Simulation summary

r2SCAN+rVV10 with HSE06 band edges predicts that Ru5Si3(010) on a CaF2(110) substrate (remark: this method failed a lab check: a barrier's change between two metals on one substrate) has an electron barrier of 3.50 eV and a hole barrier of 5.99 eV. r2SCAN with HSE06 band edges gives RuB2 on top of 6H-SiC(000-1) (remark: this method failed its lab check) an electron barrier of 0.99 eV and a hole barrier of 1.92 eV. r2SCAN with HSE06 band edges gives MgCu2 on top of AlGaN2(10-10) (remark: this method failed its lab check) an electron barrier of 2.55 eV and a hole barrier of 1.63 eV. r2SCAN+rVV10 with HSE06 band edges gives NbIr(100) on a Ho2O2Se(01-11) substrate (remark: this method failed a lab check: a barrier's change between two metals on one substrate; 4f levels left out) an electron barrier of 1.17 eV and a hole barrier of 1.79 eV. r2SCAN+rVV10 with HSE06 band edges gives HfB12(110) on a RuSb2(110) substrate (remark: this method failed a lab check: a barrier's change between two metals on one substrate) an electron barrier of -0.02 eV and a hole barrier of 0.55 eV. r2SCAN+rVV10 with HSE06 band edges predicts that Fm-3m Rh(110) on P31c Si3N4(10-10) (remark: this method failed a lab check: a barrier's change between two metals on one substrate) has an electron barrier of 4.00 eV and a hole barrier of 2.15 eV. r2SCAN+rVV10 with HSE06 band edges predicts that NbTe4(110) on a BAs(110) substrate (remark: this method failed a lab check: a barrier's change between two metals on one substrate) has an electron barrier of 1.61 eV and a hole barrier of 0.14 eV. r2SCAN with HSE06 band edges predicts that Sc5Sn3 on top of Ge(110) (remark: this method failed its lab check) has an electron barrier of 0.53 eV and a hole barrier of 0.12 eV.